DFT results

(101) face of α-cristobalite (SiO2) bearing 4.9 single silanols (≡Si–OH) per square nanometre, reaction OH* + EtOH → OEt* + H2O (surface group's replacement), periodic cell with a 1.63 nm² cross section by HSE06-D3(BJ)//r²SCAN+rVV10 -> slab ε_LUMO referenced to the vacuum level (after the step, any evolved gas removed) -1.17 eV